DFT results

barium nickel tantalum oxide Ba8Ni3Ta4O24 (R-3m), (0001)-oriented surface, slab: large
functional: learned potential, on a structure that it relaxed and DFT didn't
adsorption energy of OH by a learned potential, on a structure that it relaxed and DFT didn't: 2.19 eV
adsorption energy of H2O by a learned potential, on a structure that it relaxed and DFT didn't: -0.94 eV
adsorption energy of OH less that of H2O by a learned potential, on a structure that it relaxed and DFT didn't: 3.12 eV